Computed values

formula & space group & case & functional & calculated electronic band gap [eV] & expt. \\
\hline
pentavanadium octasulfide & C2/m, no. 12 & - & HSE06 hybrid DFT & 0.84 & - \\
InMnI$_{3}$ & C2/m, no. 12 & - & HSE06 hybrid DFT & 3.00 & - \\
lead sulphide & P6$_{3}$mc, no. 186 & -1% equibiaxial strain in (0001) & HSE06 hybrid DFT & 0.86 & unstrained PbS (Fm-3m): band gap 0.4 eV (bulk) \\
NbMoTe$_{4}$ & Amm2, no. 38 & -1.6% uniaxial deformation along [100] & HSE06 hybrid DFT & 0.00 & - \\